Q: What does LAK ΔSCF on r²SCAN geometries give for an O atom (of a hydroxyl; neighbours In at 2.09 Å (which has 6 O), Ga at 2.15 Å (5 O), In at 2.29 Å (6 O); H at 0.978 Å; 0.98 Å from the defect) at interstitial H (charge +1; as a hydroxyl; nearest metals Ga at 2.5 Å, In at 2.6 Å, Ga at 2.7 Å, In at 2.9 Å and Ga at 2.9 Å) in amorphous In-Ga-Zn oxide (In:Ga:Zn = 2:3:1) (remark: a learned potential made the glass; without the cell's charged background, about 0.2 eV higher per unit of positive charge)?
A: The XPS chemical shift ΔEb of the O 1s level relative to its mean in the defect-free film is 1.61 eV.

Q: What does LAK ΔSCF on r²SCAN geometries give for an O atom (neighbours Zn at 1.92 Å (which has 3 O), In at 1.99 Å (5 O), In at 2.15 Å (6 O); 2.84 Å from the defect) at interstitial H (charge -1; as H on metal; nearest metals Zn at 1.7 Å, Zn at 1.7 Å, Ga at 2.6 Å, Ga at 3.1 Å and In at 3.3 Å) in amorphous In-Ga-Zn-O (In:Ga:Zn = 1:4:1) (remark: not checked against measurements; a learned potential made the glass; usually not the lowest form at this charge; without the cell's charged background, about 0.2 eV higher per unit of positive charge)?
A: The XPS chemical shift ΔEb of the O 1s level relative to its mean in the defect-free film is -0.94 eV.

Task: estimate the HSE06 ΔSCF on r²SCAN geometries result for an O atom (neighbours Ga at 1.88 Å (which has 4 O), Ga at 2.04 Å (4 O), Ga at 2.04 Å (4 O), In at 2.19 Å (6 O); 2.34 Å from the defect) at interstitial H (charge -1; as H on metal; nearest metals Ga at 1.6 Å, Ga at 1.9 Å, Ga at 2.6 Å, Ga at 2.9 Å and Ga at 3.0 Å) in a-In-Ga-O (cation ratio In:Ga = 1:5) (remark: not checked against measurements; a learned potential made the glass; usually not the lowest form at this charge; without the cell's charged background, about 0.2 eV higher per unit of positive charge).
Answer: XPS chemical shift ΔEb of the O 1s level relative to its mean in the defect-free film 0.24 eV

Task: estimate the HSE06 ΔSCF result for an O atom (bonded to 3 Al at 1.75 to 1.99 Å; 1.8 Å into the amorphous Al2O3 from the interface) in a stack of amorphous HfO2 on amorphous Al2O3 (remark: atoms' shifts narrowly missed their lab check; one small model of the interface).
Answer: EB − ⟨EB⟩ for O 1s (average taken inside the amorphous Al₂O₃) 0.17 eV

Q: What does r²SCAN ΔSCF on r²SCAN+rVV10 geometries give for an O atom (in HO2; bonded to O, and to Si of the surface) of reacted O2 (turned into HO2 (with H from the slab, on Si)) on β-Si3N4(0001) with 6.0 Si-H and 6.0 NH per nm² (at a coverage of 0.67/nm²) (remark: not checked against measurements; other products may be lower; less sure, as electrons probably drifted into a level that the hole pulls down)?
A: The O 1s core-level shift with respect to O bound to 2 H atoms in gaseous H₂O is -2.70 eV and the O 1s core-level shift minus its initial-state part, relative to O bonded to 2 H in gas-phase H₂O is -3.30 eV.

Q: What does r²SCAN ΔSCF on HSE06 geometries give for an O atom (bonded to 4 Hf at 2.09 to 2.26 Å; 2.1 Å from the defect's centre; 5.2 Å into the monoclinic HfO2 from the interface) at interstitial H (charge -1; 4.5 Å into the monoclinic HfO2 from the interface) in a stack of m-HfO₂(001)/a-SiO₂ heterostructure (remark: atoms' shifts narrowly missed their lab check; one small model of the interface)?
A: The O 1s CLS vs. the average BE in the defect-free m-HfO₂ interior is -0.29 eV.

Q: What does PBEsol ΔSCF on r²SCAN+rVV10 geometries give for an O atom (in OH; bonded to H, and to Ti of the surface) of the adsorbed product of the step H2O → OH* + H* (H2O dissociates at a bond to H) on TiO₂(110) (rutile, clean surface) (at a coverage of 0.87/nm²) (remark: not checked against measurements; the product may have lower forms)?
A: The O 1s core-level shift with respect to O bound to 2 H atoms in gaseous H₂O is -2.86 eV.

Task: estimate the r²SCAN ΔSCF on r²SCAN+rVV10 geometries result for an O atom (in Cl2MoO2; bonded to Mo, and to Si of the surface) of reacted MoO2Cl2 (turned into BrCl2MoO2 (with Br from the slab, on Si)) on dimerized Si(100) (2×1) with a monolayer of Br, one on each dimer atom (at a coverage of 0.85/nm²) (remark: not checked against measurements; other products may be lower; less sure, as electrons probably drifted into a level that the hole pulls down).
Answer: O 1s core-electron binding energy shift (ΔCEBE) relative to O bound to Mo in an isolated MoO₂Cl₂ molecule -2.12 eV and O 1s BE shift due to final-state effects, referenced to O bound to Mo in MoO₂Cl₂ vapor -2.03 eV

Q: What does HSE06 ΔSCF give for an O atom (bonded to 1 Si at 1.53 Å; 0.0 Å from the defect's centre; 5.5 Å into the amorphous SiO2 from the interface) at an O dangling bond (backed by one Si) (charge -1; 5.5 Å into the amorphous SiO2 from the interface) in a stack of SiO₂ on the (001) surface of Si₀.₅Ge₀.₅ constrained in plane to the silicon lattice (remark: atoms' shifts narrowly missed their lab check; one small model of the interface; the alloy is an ordered stand-in)?
A: The O 1s core-level shift with respect to the mean binding energy in the interior of a-SiO₂ without the defect is -5.42 eV.

Q: What does HSE06 ΔSCF on r²SCAN geometries give for an O atom (neighbours Ga at 1.81 Å (which has 4 O), Ga at 1.83 Å (4 O), Zn at 2.08 Å (5 O); 2.68 Å from the defect) at an O vacancy (charge 0; the missing O was bonded to 3 Ga; nearest metals Ga at 1.6 Å, Ga at 1.7 Å, Ga at 2.3 Å, Ga at 3.2 Å and Ga at 3.3 Å) in amorphous Ga-Zn oxide (Ga:Zn = 5:1) (remark: not checked against measurements; a learned potential made the glass; includes a lasting rearrangement of the glass)?
A: The XPS chemical shift ΔEb of the O 1s level relative to its mean in the defect-free film is -0.26 eV.

Q: What does r²SCAN ΔSCF on r²SCAN+rVV10 geometries give for an O atom (in C3H7O; bonded to C, and to Hf of the surface; accepting an H bond from O) of reacted iPrOH (split into C3H7O (on Hf) and H (on O)) on clean (001) face of HfO₂ in the monoclinic phase (at a coverage of 0.95/nm²) (remark: not checked against measurements; the surface is metastable, as it has a lower form; other products may be lower)?
A: The core-level O 1s binding-energy shift relative to O bonded to H and C in gaseous iPrOH is -1.85 eV, the initial-state part of the O 1s shift (relative to O bonded to H and C in gaseous iPrOH) is 0.73 eV and the final-state (screening) part of the O 1s shift (relative to O bonded to H and C in gaseous iPrOH) is -2.58 eV.

Q: What does LAK ΔSCF on r²SCAN geometries give for an O atom (of a hydroxyl; neighbours Ga at 1.97 Å (which has 4 O), In at 2.34 Å (5 O), In at 2.64 Å (6 O); H at 0.986 Å; 0.99 Å from the defect) at an O vacancy holding two H (charge +2; as one H on metal and a hydroxyl; the missing O was bonded to 2 In and 2 Ga; nearest metals Ga at 1.8 Å, In at 2.4 Å, Ga at 2.4 Å, In at 2.4 Å and Ga at 3.4 Å) in amorphous In-Ga oxide (In:Ga = 3:1) (remark: a learned potential made the glass; without the cell's charged background, about 0.2 eV higher per unit of positive charge)?
A: The XPS chemical shift ΔEb of the O 1s level relative to its mean in the defect-free film is 2.09 eV.

Task: estimate the HSE06 ΔSCF on r²SCAN geometries result for Ge on Ga's site next to Mg on Ga's site in beta-Ga2O3 (space group C2/m) (charge 0, on the Ga site with 4 O at 1.84 to 1.87 Å and the Ga site with 6 O at 1.94 to 2.07 Å, atom: O with 1 Ge at 1.74 Å, 1 Ga at 1.98 Å and 1 Mg at 2.08 Å, 1.7 Å from the defect) (remark: such values missed their lab check).
Answer: O 1s BE shift referenced to the same crystallographic site in the pristine host 0.36 eV and O 1s XPS chemical shift vs. the mean of all oxygen sites in the defect-free crystal 0.13 eV

Task: estimate the r²SCAN ΔSCF on HSE06 geometries result for an O atom (bonded to 1 H at 1.05 Å and 2 Si at 1.72 Å; bonded to the added H; 4.2 Å into the amorphous SiO2 from the interface) at interstitial H (charge +1; 4.8 Å into the amorphous SiO2 from the interface) in a stack of SiO2 on Si(001) under 1.5% biaxial compression (remark: atoms' shifts narrowly missed their lab check; one small model of the interface).
Answer: O 1s binding energy shift with respect to the same atom without the defect 3.08 eV

Q: What does r²SCAN ΔSCF on HSE06+D3(BJ) geometries give for an O atom (bonded to 4 Hf at 2.09 to 2.39 Å; 4.6 Å from the defect's centre; 5.1 Å into the amorphous HfO2 from the other interface) at an O vacancy (charge +2; 4.2 Å into the amorphous HfO2 from the interface) in a stack of amorphous HfO₂ film on a monolayer of MoS₂ (remark: atoms' shifts narrowly missed their lab check; one small model of the interface)?
A: The O 1s core-level shift with respect to the mean binding energy in the interior of a-HfO₂ without the defect is 0.78 eV.

Q: What does r²SCAN ΔSCF give for an O atom (neighbours Ga at 1.92 Å (which has 4 O), Ga at 1.94 Å (4 O), Zn at 2.01 Å (3 O), Zn at 2.07 Å (4 O); 3.51 Å from the defect) at an O vacancy holding one H (charge +1; as H on metal; the missing O was bonded to 1 Ga and 3 Zn; nearest metals Zn at 1.9 Å, Zn at 1.9 Å, Ga at 2.4 Å, Zn at 3.0 Å and Ga at 3.4 Å) in amorphous In-Ga-Zn-O (In:Ga:Zn = 1:3:2) (remark: not checked against measurements; a learned potential made the glass; without the cell's charged background, about 0.2 eV higher per unit of positive charge)?
A: The XPS chemical shift ΔEb of the O 1s level relative to its mean in the defect-free film is 0.87 eV.

Q: What does LAK ΔSCF on r²SCAN geometries give for an O atom (neighbours In at 2.05 Å (which has 4 O), In at 2.06 Å (5 O), In at 2.15 Å (6 O); 3.3 Å from the defect) at an O vacancy (charge +2; the missing O was bonded to 4 In; nearest metals In at 2.3 Å, In at 2.5 Å, In at 2.7 Å, In at 2.8 Å and Zn at 3.1 Å) in a-In-Zn-O (cation ratio In:Zn = 1:1) (remark: not checked against measurements; a learned potential made the glass; includes a lasting rearrangement of the glass; without the cell's charged background, about 0.2 eV higher per unit of positive charge)?
A: The XPS chemical shift ΔEb of the O 1s level relative to its mean in the defect-free film is 0.29 eV.

Task: estimate the HSE06 ΔSCF result for an O atom (bonded to 3 Al at 1.81 to 1.88 Å; 0.6 Å into the amorphous Al2O3 from the interface) in a stack of amorphous InGaZnO₄ capped with amorphous Al₂O₃ (remark: atoms' shifts narrowly missed their lab check; one small model of the interface).
Answer: EB − ⟨EB⟩ for O 1s (average taken inside the amorphous Al₂O₃) -0.27 eV

Q: What does PBEsol ΔSCF on r²SCAN+rVV10 geometries give for an O atom (in Cl2MoO; bonded to Mo, and to Si and Ti of the surface) of reacted MoOCl4 (split into Cl2Mo (on Si and Ti), O (on Si and Ti) and 2 × Cl (on Ti)) on clean (001) face of TiSi₂ in the C54 structure (at a coverage of 0.64/nm²) (remark: not checked against measurements; the thin slab distorts; the surface is metastable, as it has a lower form; other products may be lower)?
A: The ΔBE(O 1s) vs. O bonded to Mo in MoOCl₄(g) (adsorbate-free surface work function Φ added) is -4.82 eV.

Q: What does LAK ΔSCF on r²SCAN geometries give for an O atom (bonded to 3 Al at 1.75 to 1.80 Å; 2.4 Å from the defect's centre; 3.4 Å into the amorphous Al2O3 from the electrode's outer plane) at F on O's site (1.8 Å into the amorphous Al2O3 from the electrode's outer plane) in a stack of amorphous Al2O3 between W(110) electrodes with 6.2 more O per nm² (remark: atoms' shifts narrowly missed their lab check; one small model of the interface; the stack has a lower, rebuilt form; includes a wider rearrangement of the stack; atoms move off their sites)?
A: The O 1s binding energy shift with respect to the same atom without the defect is -0.51 eV.

Task: estimate the LAK ΔSCF on r²SCAN geometries result for an O atom (bonded to 1 W at 1.99 Å and 2 Hf at 2.09 to 2.14 Å; 2.2 Å from the defect's centre; 2.1 Å into the monoclinic HfO2(010) from the electrode's outer plane) at an O vacancy (1.8 Å into the monoclinic HfO2(010) from the electrode's outer plane) in a stack of monoclinic HfO2(010) between W(110) electrodes with 5.6 more O per nm² (remark: atoms' shifts narrowly missed their lab check; one small model of the interface).
Answer: O 1s binding energy shift with respect to the same atom without the defect -0.58 eV

Task: estimate the LAK ΔSCF on r²SCAN geometries result for an O atom (neighbours Ga at 1.88 Å (which has 5 O), In at 2.03 Å (4 O), In at 2.28 Å (6 O), In at 2.31 Å (6 O); 3.87 Å from the defect) at an O vacancy (charge +2; the missing O was bonded to 2 In and 1 Ga; nearest metals Ga at 2.0 Å, In at 2.0 Å, In at 2.5 Å, In at 3.4 Å and In at 3.4 Å) in a-In-Ga-O (cation ratio In:Ga = 2:1) (remark: not checked against measurements; a learned potential made the glass; without the cell's charged background, about 0.2 eV higher per unit of positive charge).
Answer: XPS chemical shift ΔEb of the O 1s level relative to its mean in the defect-free film 0.55 eV

Task: estimate the PBEsol ΔSCF on r²SCAN+rVV10 geometries result for an O atom (bonded to 2 H, and to W of the surface) of intact adsorbed H2O on bare W(110) (coverage 0.88 per nm²) (remark: not checked against measurements).
Answer: O 1s BE shift from O with 2 bonded H neighbors in H₂O vapor (WF of the adsorbate-free surface added) -1.31 eV

Q: What does PBEsol ΔSCF on HSE06 geometries give for an O atom (bonded to 2 Al at 1.71 to 1.72 Å with an angle of 167°; 3.3 Å from the defect's centre; 4.7 Å into the amorphous Al2O3 from the interface) at an O vacancy with added 2 H (charge +4; 2.0 Å into the amorphous Al2O3 from the interface) in a stack of amorphous SiO₂ capped with amorphous Al₂O₃ (remark: atoms' shifts narrowly missed their lab check; one small model of the interface; includes a wider rearrangement of the stack; an unsure alignment; atoms move off their sites; the passivant doesn't stay bonded at the defect)?
A: The O 1s core-level shift with respect to the mean binding energy in the interior of a-Al₂O₃ without the defect is 1.24 eV, the initial-state contribution to the O 1s core-level shift relative to the mean line position inside defect-free amorphous Al₂O₃ is 1.39 eV and the O 1s binding energy shift arising from final-state effects, relative to the average line inside the amorphous Al₂O₃ in the absence of the defect is -0.15 eV.